cubic NbRu2Al in Fm-3m, Ag incorporated on the Nb sublattice (Ag_Nb), 1 in 8
functional: HISS
electronic density of states near the Fermi level (within about 0.4 eV): 0.216 states/eV per atom

tetragonal Mn2CoGe in P4/mmm, neutral interstitial N (N_i), 32-atom cell
functional: v2-sregTM
electronic density of states near the Fermi level (within about 0.4 eV): 0.709 states/eV per atom
spin polarization near the Fermi level: -18.60 %
net magnetic moment of the simulation cell (spin only): 37.81 μ_B
maximum atom-resolved spin moment: 2.226 μ_B

hexagonal Zr3N2S in P6_3/mmc, neutral S vacancy defect (Vac_S), 48-atom cell
functional: HSE06
electronic density of states near the Fermi level (within about 0.4 eV): 0.276 states/eV per atom

monoclinic Ir3Ni7 in C2/m, neutral interstitial H (H_i), 30-atom cell
functional: PBEsol
electronic density of states near the Fermi level (within about 0.4 eV): 1.622 states/eV per atom

tetragonal Ru2Ir3Zn in P4/mmm, Mn incorporated on the Ru sublattice (Mn_Ru), 5.56% Mn
functional: r2SCAN
electronic density of states near the Fermi level (within about 0.4 eV): 0.762 states/eV per atom
spin polarization near the Fermi level: 1.52 %
net magnetic moment of the simulation cell (spin only): 2.245 μ_B
maximum atom-resolved spin moment: 3.337 μ_B

hexagonal MgZr6Sn in P-6m2, Ga incorporated on the Sn sublattice (Ga_Sn), 1 in 6
functional: PBEsol
electronic density of states near the Fermi level (within about 0.4 eV): 0.922 states/eV per atom

tetragonal Ca2Pd3AuSi4 in P-4m2, Cu incorporated on the Au sublattice (Cu_Au), 1 in 4
functional: r2SCAN
electronic density of states near the Fermi level (within about 0.4 eV): 0.444 states/eV per atom

trigonal CV2 in P-3m1, In incorporated on the vanadium sublattice (In_V), 1 in 18
functional: rev-vdW-DF2
electronic density of states near the Fermi level (within about 0.4 eV): 0.633 states/eV per atom